Calculated properties

Within DFT-PBEsol, the (010) surface of Ta5W (space group Cmmm, #65) (6.9 Å film) is found to have a work function of 4.87 eV.
A free-standing 2D crystal of PtPdTe3S (space group P3m1, #156) (1 layer) was studied in HSE06+D3(BJ) (remark: doubtful), where its work function equals 4.21 eV.
Within DFT (LDA), the (110) surface of BaMg (space group P4/mmm) (12.2 Å film) is found to have a work function of 1.70 eV.
The (110) surface of rock-salt SnSe (space group Fm-3m) (10.5 Å film) was studied in DFT-PBEsol, where its work function equals 4.20 eV. Experimentally, SnSe (Pnma) has a work function of 3.9 eV.
The (010) surface of ZrTiPt2Si2 (space group Pmc21) (22.3 Å film) was studied in v2-sregTM, where its work function equals 3.91 eV.
The (010) surface of Y2Fe2CSn2 (space group C2/m, #12) (6.1 Å film) was studied in DFT (r2SCAN) (remark: doubtful), where its work function equals 4.11 eV.
The (101) surface of V2Co2Zn (space group P4/mbm, #127) (9.9 Å film) was studied in DFT (LDA), where its work function equals 3.77 eV.
Within hybrid DFT (HSE06), a Pb-for-Bi substitution in a sheet of SnBiSbTe4 (1 in 4) is found to have a work function of 5.23 eV.
A thin (100)-oriented layer of CaZn2AlSi (about 12 Å thick ({100} on the underlying tetragonal axes)) was studied in vdW-DF-cx, where its work function equals 3.65 eV.
Within DFT-PBEsol, the (100) surface of Ag2Cu3 (space group P4/mmm, #123) (9.8 Å film) is found to have a work function of 4.30 eV.
A thin (101)-oriented layer of Sc2Sb (about 7 Å thick, with Cu for the outermost Sc) was studied in OFR2, where its work function equals 4.25 eV.
The (11-20) surface of Sr2PdZn (space group R3m, #160) (4.4 Å film) was studied in DFT (r2SCAN), where its work function equals 2.62 eV.